Calculated properties

bcc iron(001) surface, 9.8 Å film; DFT (PBE); total magnetic moment per atom 2.51 μB/atom
C54 titanium digermanide(100) surface (space group Fddd), 3.8 Å film; RPBE; WF 3.99 eV
NiBrI (space group R3m), H_i^{0} center, 24-atom cell, from the pure elements; PET-OMat-S+D3(BJ) (machine-learned potential); defect formation energy 0.58 eV
Na3Li3Sb2(11-20) surface (space group P3m1), 7.6 Å film; DFT (PBE); electron affinity 2.69 eV